Calculations on Sr2CaLaTe4 (P2/m) with r2SCAN+rVV10 yield an EFG tensor eigenvalue V$_{zz}$ for Ca of 0.13 ×10²¹ V/m², an asymmetry parameter of the electric field gradient at Ca of 0.85, a magnitude of e²qQ/h at the Ca site of 0.126 MHz, a Ca NQR frequency ν$_{NQR}$ (highest line) of 0.025 MHz, an EFG tensor eigenvalue V$_{zz}$ for La of 0.67 ×10²¹ V/m² and an asymmetry parameter of the electric field gradient at La of 0.85.

Calculations on hexagonal Zr$_{4}$C$_{2}$SbSe (#187) with DFT-r2SCAN yield an EFG tensor eigenvalue V$_{zz}$ for C of 0.23 ×10²¹ V/m², an asymmetry parameter of the electric field gradient at C of 0.00, an EFG tensor eigenvalue V$_{zz}$ for Sb of -19.5 ×10²¹ V/m², an asymmetry parameter of the electric field gradient at Sb of 0.00, a magnitude of e²qQ/h at the Sb site of 256 MHz and a Sb NQR frequency ν$_{NQR}$ (highest line) of 76.9 MHz.

With DFT-r2SCAN, we obtain for orthorhombic barium orthogermanate (Ba$_{2}$GeO$_{4}$) (#62) an EFG tensor eigenvalue V$_{zz}$ for Ge of -2.79 ×10²¹ V/m², an asymmetry parameter of the electric field gradient at Ge of 0.91, a magnitude of e²qQ/h at the Ge site of 13.2 MHz and a Ge NQR frequency ν$_{NQR}$ (highest line) of 2.05 MHz.

Calculations on InAlP2 (P-4m2) with DFT-r2SCAN yield an EFG tensor eigenvalue V$_{zz}$ for In of -3.10 ×10²¹ V/m², an asymmetry parameter of the electric field gradient at In of 0.00, a magnitude of e²qQ/h at the In site of 57.9 MHz, an In NQR frequency ν$_{NQR}$ (highest line) of 9.65 MHz, an EFG tensor eigenvalue V$_{zz}$ for Al of 0.73 ×10²¹ V/m² and an asymmetry parameter of the electric field gradient at Al of 0.00.

With DFT-r2SCAN, we obtain for SrPd2Sn (R-3m) an EFG tensor eigenvalue V$_{zz}$ for Sr of -7.41 ×10²¹ V/m², an asymmetry parameter of the electric field gradient at Sr of 0.00, a magnitude of e²qQ/h at the Sr site of 54.6 MHz, a Sr NQR frequency ν$_{NQR}$ (highest line) of 9.10 MHz, an EFG tensor eigenvalue V$_{zz}$ for Pd of 9.34 ×10²¹ V/m² and an asymmetry parameter of the electric field gradient at Pd of 0.00.

With r2SCAN+rVV10, we obtain for monoclinic RbSrCdBr$_{5}$ (#15) an EFG tensor eigenvalue V$_{zz}$ for Rb of 3.84 ×10²¹ V/m², an asymmetry parameter of the electric field gradient at Rb of 0.15, a magnitude of e²qQ/h at the Rb site of 12.4 MHz, a Rb NQR frequency ν$_{NQR}$ (highest line) of 6.22 MHz, an EFG tensor eigenvalue V$_{zz}$ for Sr of -5.54 ×10²¹ V/m² and an asymmetry parameter of the electric field gradient at Sr of 0.05.

With r2SCAN+rVV10, we obtain for rhombohedral HgSnSe (#160) an EFG tensor eigenvalue V$_{zz}$ for Sn of -15.2 ×10²¹ V/m², an asymmetry parameter of the electric field gradient at Sn of 0.00, an EFG tensor eigenvalue V$_{zz}$ for Se of 4.26 ×10²¹ V/m² and an asymmetry parameter of the electric field gradient at Se of 0.00.

Calculations on tetragonal Ti$_{4}$Co$_{4}$Ge$_{7}$ (#139) with DFT-r2SCAN yield an EFG tensor eigenvalue V$_{zz}$ for Co of -2.85 ×10²¹ V/m², an asymmetry parameter of the electric field gradient at Co of 0.42, a magnitude of e²qQ/h at the Co site of 28.9 MHz and a Co NQR frequency ν$_{NQR}$ (highest line) of 6.09 MHz.

With DFT-r2SCAN, we obtain for orthorhombic CaPdAs$_{2}$ (#63) an EFG tensor eigenvalue V$_{zz}$ for Ca of 0.73 ×10²¹ V/m², an asymmetry parameter of the electric field gradient at Ca of 0.64, a magnitude of e²qQ/h at the Ca site of 0.718 MHz and a Ca NQR frequency ν$_{NQR}$ (highest line) of 0.147 MHz.

With r2SCAN+rVV10, we obtain for monoclinic Ba$_{6}$RhSe$_{2}$I$_{3}$ (#12) an EFG tensor eigenvalue V$_{zz}$ for Rh of -12.6 ×10²¹ V/m², an asymmetry parameter of the electric field gradient at Rh of 0.70, an EFG tensor eigenvalue V$_{zz}$ for Se of 1.84 ×10²¹ V/m² and an asymmetry parameter of the electric field gradient at Se of 0.43.

With DFT-r2SCAN, we obtain for monoclinic Mg$_{8}$Ir$_{2}$Ag (#12) an EFG tensor eigenvalue V$_{zz}$ for Ag of -4.95 ×10²¹ V/m² and an asymmetry parameter of the electric field gradient at Ag of 0.90.

With DFT-r2SCAN, we obtain for Sn2GeSi (I-42d) an EFG tensor eigenvalue V$_{zz}$ for Sn of 2.41 ×10²¹ V/m², an asymmetry parameter of the electric field gradient at Sn of 0.98, an EFG tensor eigenvalue V$_{zz}$ for Ge of 0.081 ×10²¹ V/m², an asymmetry parameter of the electric field gradient at Ge of 0.00, a magnitude of e²qQ/h at the Ge site of 0.385 MHz and a Ge NQR frequency ν$_{NQR}$ (highest line) of 0.064 MHz.

With DFT-r2SCAN, we obtain for hexagonal AuSc$_{3}$N$_{2}$ (#194) an EFG tensor eigenvalue V$_{zz}$ for N of 0.13 ×10²¹ V/m², an asymmetry parameter of the electric field gradient at N of 0.00, a magnitude of e²qQ/h at the N site of 0.066 MHz and a N NQR frequency ν$_{NQR}$ (highest line) of 0.050 MHz.

With DFT-r2SCAN, we obtain for cubic Gd$_{3}$Os$_{4}$Ge$_{13}$ (#223) an EFG tensor eigenvalue V$_{zz}$ for Gd of 19.7 ×10²¹ V/m², an asymmetry parameter of the electric field gradient at Gd of 0.00, a magnitude of e²qQ/h at the Gd site of 605 MHz and a Gd NQR frequency ν$_{NQR}$ (highest line) of 302 MHz.

With DFT-r2SCAN, we obtain for 6R-calcium digermanide (#166) an EFG tensor eigenvalue V$_{zz}$ for Ca of -0.08 ×10²¹ V/m², an asymmetry parameter of the electric field gradient at Ca of 0.00, a magnitude of e²qQ/h at the Ca site of 0.079 MHz and a Ca NQR frequency ν$_{NQR}$ (highest line) of 0.017 MHz.

Calculations on Ru2AgZn9 (P4/mmm) with DFT-r2SCAN yield an EFG tensor eigenvalue V$_{zz}$ for Ru of -0.29 ×10²¹ V/m², an asymmetry parameter of the electric field gradient at Ru of 0.00, a magnitude of e²qQ/h at the Ru site of 3.19 MHz, a Ru NQR frequency ν$_{NQR}$ (highest line) of 0.956 MHz, an EFG tensor eigenvalue V$_{zz}$ for Ag of 0.95 ×10²¹ V/m² and an asymmetry parameter of the electric field gradient at Ag of 0.00.

Calculations on Sc2GaSn3 (I41/amd) with DFT-r2SCAN yield an EFG tensor eigenvalue V$_{zz}$ for Sc of 0.22 ×10²¹ V/m², an asymmetry parameter of the electric field gradient at Sc of 0.18, a magnitude of e²qQ/h at the Sc site of 1.17 MHz, a Sc NQR frequency ν$_{NQR}$ (highest line) of 0.251 MHz, an EFG tensor eigenvalue V$_{zz}$ for Ga of 0.28 ×10²¹ V/m² and an asymmetry parameter of the electric field gradient at Ga of 0.00.

With DFT-r2SCAN, we obtain for monoclinic La$_{3}$Al$_{2}$Sn$_{4}$ (#12) an EFG tensor eigenvalue V$_{zz}$ for Al of 1.05 ×10²¹ V/m², an asymmetry parameter of the electric field gradient at Al of 0.70, a magnitude of e²qQ/h at the Al site of 3.73 MHz and an Al NQR frequency ν$_{NQR}$ (highest line) of 1.04 MHz.

Calculations on monoclinic Cs$_{2}$CrCl$_{5}$·4H$_{2}$O (#15) with r2SCAN+U yield an EFG tensor eigenvalue V$_{zz}$ for Cs of -1.59 ×10²¹ V/m², an asymmetry parameter of the electric field gradient at Cs of 0.31, a magnitude of e²qQ/h at the Cs site of 0.132 MHz, a Cs NQR frequency ν$_{NQR}$ (highest line) of 0.028 MHz, an EFG tensor eigenvalue V$_{zz}$ for Cr of 1.12 ×10²¹ V/m² and an asymmetry parameter of the electric field gradient at Cr of 0.89.

Calculations on La3CuAu2In3 (P-62m) with DFT-r2SCAN yield an EFG tensor eigenvalue V$_{zz}$ for La of 2.24 ×10²¹ V/m², an asymmetry parameter of the electric field gradient at La of 0.80, a magnitude of e²qQ/h at the La site of 11.2 MHz, a La NQR frequency ν$_{NQR}$ (highest line) of 2.23 MHz, an EFG tensor eigenvalue V$_{zz}$ for In of 5.78 ×10²¹ V/m² and an asymmetry parameter of the electric field gradient at In of 0.23.

Calculations on SrTm2S4 (Pnma) with DFT-r2SCAN yield an EFG tensor eigenvalue V$_{zz}$ for Sr of 0.30 ×10²¹ V/m², an asymmetry parameter of the electric field gradient at Sr of 0.69, a magnitude of e²qQ/h at the Sr site of 2.19 MHz and a Sr NQR frequency ν$_{NQR}$ (highest line) of 0.350 MHz.

Calculations on CsYBe2Cl8 (R-3) with r2SCAN+rVV10 yield an EFG tensor eigenvalue V$_{zz}$ for Cs of 5.35 ×10²¹ V/m², an asymmetry parameter of the electric field gradient at Cs of 0.00, a magnitude of e²qQ/h at the Cs site of 0.444 MHz, a Cs NQR frequency ν$_{NQR}$ (highest line) of 0.095 MHz, an EFG tensor eigenvalue V$_{zz}$ for Y of -0.75 ×10²¹ V/m² and an asymmetry parameter of the electric field gradient at Y of 0.00.

With DFT-r2SCAN, we obtain for Ti4WAl3 (P4/mmm) an EFG tensor eigenvalue V$_{zz}$ for Ti of 3.28 ×10²¹ V/m², an asymmetry parameter of the electric field gradient at Ti of 0.84, a magnitude of e²qQ/h at the Ti site of 19.6 MHz, a Ti NQR frequency ν$_{NQR}$ (highest line) of 3.89 MHz, an EFG tensor eigenvalue V$_{zz}$ for W of -0.64 ×10²¹ V/m² and an asymmetry parameter of the electric field gradient at W of 0.00.

With DFT-r2SCAN, we obtain for tetragonal HfMnRh$_{2}$ (#123) an EFG tensor eigenvalue V$_{zz}$ for Hf of -2.68 ×10²¹ V/m², an asymmetry parameter of the electric field gradient at Hf of 0.00, a magnitude of e²qQ/h at the Hf site of 218 MHz, a Hf NQR frequency ν$_{NQR}$ (highest line) of 46.8 MHz, an EFG tensor eigenvalue V$_{zz}$ for Mn of -1.20 ×10²¹ V/m² and an asymmetry parameter of the electric field gradient at Mn of 0.00.

Calculations on orthorhombic Fr$_{2}$LiTaSe$_{4}$ (#70) with r2SCAN+rVV10 yield an EFG tensor eigenvalue V$_{zz}$ for Ta of -6.16 ×10²¹ V/m², an asymmetry parameter of the electric field gradient at Ta of 0.51, a magnitude of e²qQ/h at the Ta site of 472 MHz, a Ta NQR frequency ν$_{NQR}$ (highest line) of 98.4 MHz, an EFG tensor eigenvalue V$_{zz}$ for Se of 1.23 ×10²¹ V/m² and an asymmetry parameter of the electric field gradient at Se of 0.87.

With r2SCAN+U, we obtain for trigonal NiAs$_{2}$O$_{6}$ (#162) an EFG tensor eigenvalue V$_{zz}$ for Ni of -0.62 ×10²¹ V/m², an asymmetry parameter of the electric field gradient at Ni of 0.00, a magnitude of e²qQ/h at the Ni site of 2.41 MHz, a Ni NQR frequency ν$_{NQR}$ (highest line) of 1.21 MHz, an EFG tensor eigenvalue V$_{zz}$ for As of 2.17 ×10²¹ V/m² and an asymmetry parameter of the electric field gradient at As of 0.00.

Calculations on orthorhombic K$_{2}$Pa$_{2}$Se$_{5}$ (#64) with r2SCAN+rVV10 yield an EFG tensor eigenvalue V$_{zz}$ for K of -1.45 ×10²¹ V/m², an asymmetry parameter of the electric field gradient at K of 0.84, a magnitude of e²qQ/h at the K site of 2.11 MHz and a K NQR frequency ν$_{NQR}$ (highest line) of 1.17 MHz.

With DFT-r2SCAN, we obtain for tetragonal Ti$_{3}$PdC (#140) an EFG tensor eigenvalue V$_{zz}$ for Pd of -0.22 ×10²¹ V/m², an asymmetry parameter of the electric field gradient at Pd of 0.00, a magnitude of e²qQ/h at the Pd site of 3.51 MHz, a Pd NQR frequency ν$_{NQR}$ (highest line) of 1.05 MHz and an EFG tensor eigenvalue V$_{zz}$ for C of 0.01 ×10²¹ V/m².

Calculations on tetragonal Mn$_{2}$CoInC (#123) with DFT-r2SCAN yield an EFG tensor eigenvalue V$_{zz}$ for C of -0.21 ×10²¹ V/m² and an asymmetry parameter of the electric field gradient at C of 0.00.

With DFT-r2SCAN, we obtain for tetragonal Sc$_{8}$CuC$_{4}$ (#87) an EFG tensor eigenvalue V$_{zz}$ for Cu of 0.94 ×10²¹ V/m², an asymmetry parameter of the electric field gradient at Cu of 0.00, a magnitude of e²qQ/h at the Cu site of 4.98 MHz, a Cu NQR frequency ν$_{NQR}$ (highest line) of 2.49 MHz, an EFG tensor eigenvalue V$_{zz}$ for C of 0.80 ×10²¹ V/m² and an asymmetry parameter of the electric field gradient at C of 0.30.

With DFT-r2SCAN, we obtain for Zr3AuN (Pm-3m, No. 221) an EFG tensor eigenvalue V$_{zz}$ for Zr of -14.3 ×10²¹ V/m², an asymmetry parameter of the electric field gradient at Zr of 0.00, a magnitude of e²qQ/h at the Zr site of 60.8 MHz, a Zr NQR frequency ν$_{NQR}$ (highest line) of 18.2 MHz, an EFG tensor eigenvalue V$_{zz}$ for Au of 0.00 ×10²¹ V/m² and an EFG tensor eigenvalue V$_{zz}$ for N of 0.00 ×10²¹ V/m².

Calculations on hexagonal LaCo$_{2}$Si (#194) with DFT-r2SCAN yield an EFG tensor eigenvalue V$_{zz}$ for La of -17.6 ×10²¹ V/m², an asymmetry parameter of the electric field gradient at La of 0.00, a magnitude of e²qQ/h at the La site of 87.8 MHz, a La NQR frequency ν$_{NQR}$ (highest line) of 18.8 MHz, an EFG tensor eigenvalue V$_{zz}$ for Co of 7.42 ×10²¹ V/m² and an asymmetry parameter of the electric field gradient at Co of 0.00.